First-principles data

We ran r2SCAN meta-GGA on Ag2BaSiSe2Te2 (Fmm2, no. 42) (uniaxial ε_[001] = +3%, ε⊥ = 0) and found that its total energy per atom referenced to zero strain is 2.842 meV/atom and its longitudinal stress in uniaxial tension (+) or compression (−) is 1.074 GPa.